Simulation summary

formula	symmetry	case	functional	remark	result
monoclinic Al2In5P4Sb3	Cm	neutral indium vacancy (V_In) (site 1 of 5), pure-element reservoirs, 42-atom supercell	LDA	doubtful: it includes the strain energy of another functional's geometry	defect formation energy 1.94 eV
Mn3Ga2Al	Cmmm	(100) surface, 7.6 Å film	WC	doubtful: it includes the strain energy of another functional's geometry	surface energy per unit area 1.99 J m-2
tetragonal iridium zinc boride Ir2Zn2B	P4/mbm	neutral zinc vacancy (V_Zn), pure-element reservoirs, 40-atom supercell	optB88-vdW	doubtful: it includes the strain energy of another functional's geometry	defect formation energy 0.90 eV
tetragonal Nb-Ni-Cu compound Nb6NiCu	I4/mmm	(100) surface plane, film 11.6 angstroms in thickness	N12	-	average DOS within approximately ±0.2 eV of the Fermi level 1.172 states/eV per atom
orthorhombic magnesium tin nitride MgSnN2	Pna2_1	substitutional vanadium impurity at the tin site, 1 in every 8 substituted	SevenNet-l3i5 (machine-learned potential)	-	energy of substitution -2.16 eV
rhombohedral Ta-V compound Ta6V7	R-3m	(10-11) surface plane, film 12.8 angstroms in thickness	HSEsol	-	work function Φ 4.09 eV
rhombohedral lanthanum niobium carbide La2Nb25C27	R-3m	two solute atoms far from each other	r2SCAN+D3(BJ)-ATM+SOC	-	average DOS within approximately ±0.4 eV of the Fermi level 0.347 states/eV per atom
tetragonal Mg-Rh-Zn-Ga compound MgRh4ZnGa2	P4/mmm	neutral gallium vacancy (V_Ga) (site 2 of 2), pure-element reservoirs, 32-atom supercell	r2SCAN+SOC	-	defect formation energy 4.37 eV
trigonal Sn3ZrS7Te	P3m1	neutral tellurium-on-tin antisite defect (Te_Sn) (site 3 of 3), 36-atom simulation cell	HSEsol	-	average DOS within approximately ±0.4 eV of the Fermi level 0.144 states/eV per atom
cubic rhodium fluoride RhF3	Fd-3m	neutral fluorine vacancy (V_F), 32-atom simulation cell	BEEF-vdW	-	total magnetization of the cell 1 Bohr magnetons; maximum atom-resolved spin moment 0.353 Bohr magnetons
KScS2	R-3m	(11-20) surface, 3.8 Å film	HSE06	-	ionization potential 5.96 eV
orthorhombic Fe4MnB2P	Fmmm	-	HSE06	-	average DOS within approximately ±0.4 eV of the Fermi level 0.290 states/eV per atom; spin polarization near EF -27.96 %; maximum atom-resolved spin moment 3.041 Bohr magnetons